Compound & Space group & Case & Functional & Remark & Result \\
\hline
CdZn2Se3 & Cc & (010) surface & the study of adsorption in HSE06 (starting from r²SCAN+rVV10's structures) & - & DFT-HSE06 adsorption energy of atomic oxygen 2.44 eV; DFT-HSE06 adsorption energy of atomic sulfur 0.97 eV; HSE06 adsorption energy of O relative to that of S 1.472 eV \\
rock-salt VC & - & (100) surface & the study of adsorption in HSE06 (starting from r²SCAN's structures) & - & DFT-HSE06 adsorption energy of atomic oxygen 0.631 eV \\
Sc5Ti3N8 & R-3m & (01-12) surface & the study of adsorption in HSE06 (starting from r²SCAN's structures) & on one of two sides that nearly tie & DFT-HSE06 adsorption energy of atomic oxygen 0.185 eV \\
TaW & Cmmm & (010) surface & the study of adsorption in HSE06 (starting from r²SCAN's structures) & - & DFT-HSE06 adsorption energy of atomic oxygen -2.249 eV \\
MgZnSe2 & P-4m2 & (112) surface & the study of adsorption in HSE06 (starting from r²SCAN+rVV10's structures) & - & DFT-HSE06 adsorption energy of atomic oxygen 1.49 eV; DFT-HSE06 adsorption energy of atomic sulfur 0.64 eV; HSE06 adsorption energy of O relative to that of S 0.85 eV \\
Nb4GaGeC2 & P-6m2 & (0001) surface & the study of adsorption in HSE06 (starting from r²SCAN's structures) & - & DFT-HSE06 adsorption energy of atomic oxygen -2.631 eV \\
CuPt-ordered Ga2AsP & R3m & (11-20) surface & the study of adsorption in HSE06 (starting from r²SCAN+rVV10's structures) & - & DFT-HSE06 adsorption energy of atomic oxygen 0.88 eV; DFT-HSE06 adsorption energy of atomic sulfur 0.00 eV; HSE06 adsorption energy of O relative to that of S 0.88 eV \\
AgAlGeSe4 & I-4 & (001) surface & the study of adsorption in HSE06 (starting from r²SCAN+rVV10's structures) & - & DFT-HSE06 adsorption energy of atomic oxygen 1.51 eV; DFT-HSE06 adsorption energy of atomic sulfur 1.11 eV; HSE06 adsorption energy of O relative to that of S 0.39 eV \\